Computed values

At the DFT (r2SCAN) level, ordered Cs0.5Rb0.5SbS2 (#5) shows a formation enthalpy of -0.9 eV per atom.